GeZnSSe [Amm2] / PET-OMat-S (machine-learned potential) (remark: doubtful: it includes the strain energy of another functional's geometry) / formation energy -0.22 eV/atom